Simulation summary

* YTiNO2 (I2_12_12_1, no. 24): DFT (PBEsol) bulk modulus 202 GPa